Calculated properties

AlNbO4 (P-4m2), at 5 GPa by GGA-PBEsol → change in volume -2.435 %
Ba3 Hf1 O9 Sn2 (Cmmm, orthorhombic) by revPBE (remark: doubtful: it includes the strain energy of another functional's geometry) → formation energy -2.39 eV/atom
Co1 Cu6 O4 (P42/nmc, tetragonal) by PBE+U → formation energy -0.60 eV/atom
Ag7AuIn4 (P-6m2), at 8 GPa by GGA-PBE → density of states within about 0.4 eV of the Fermi level 0.215 states/eV per atom
C1 S1 Ta2 (Amm2, orthorhombic), +1.6% biaxial strain in the (001) plane by GGA-PBEsol (remark: doubtful: the average over energy may be far from the value at the Fermi level itself, and can even change the other way) → density of states within about 0.4 eV of the Fermi level 0.324 states/eV per atom
ordered Ge0.1Si0.9 (I-4, tetragonal) by GGA-PBEsol → volume 20.3 Å³/atom
ZrGe3O8 (Pm) by GGA-PBE → volume 15.1 Å³/atom
Cu1 Mg1 O2 (P3m1, trigonal) by GGA-PBEsol (remark: doubtful) → lattice constant c 10.16 Å